formula  symmetry  system  method  remark  result
L12 Fe3Ga  -  mercury on the gallium site, substituted fraction x = 1/8  TM  doubtful  density of states within about 0.4 eV of the Fermi energy 1.130 states/eV per atom; spin polarization P close to the Fermi level -2.62 %; net spin magnetisation per cell 3.182 Bohr magnetons; largest on-site spin moment 2.403 Bohr magnetons
SnGeIn4Se8  R3m  neutral In vacancy (6-fold site), 28-atom cell  r²SCAN  -  density of states within about 0.4 eV of the Fermi energy 0.210 states/eV per atom
rhombohedral Ir2 Sr1 Zn1  R-3m  neutral vacancy on the iridium sublattice, 32-atom supercell  GGA-PBEsol  -  density of states within about 0.4 eV of the Fermi energy 0.661 states/eV per atom
Nb5In  P4/mmm  neutral Nb vacancy (next to 14 Nb), 24-atom cell  mBEEF  -  density of states within about 0.4 eV of the Fermi energy 0.913 states/eV per atom
tetragonal Ga2 Mg6 Sr1  P4/mmm  aluminum on the magnesium site (site 1 of 3), substituted fraction x = 1/24  HSE12s  -  density of states within about 0.4 eV of the Fermi energy 0.339 states/eV per atom
orthorhombic Ba2 Ga1 Mg4 Sn3  C222  zinc on the magnesium site (site 2 of 3), substituted fraction x = 1/12  GGA-PBEsol  -  density of states within about 0.4 eV of the Fermi energy 0.348 states/eV per atom
monoclinic Au1 Ga1 O1 Y4  P21/m  -  SCAN+rVV10  -  density of states within about 0.4 eV of the Fermi energy 0.378 states/eV per atom
tetragonal B2 Ni1 Ti2  P4/mbm  iron on the nickel site, substituted fraction x = 1/8  HISS  -  density of states within about 0.4 eV of the Fermi energy 0.299 states/eV per atom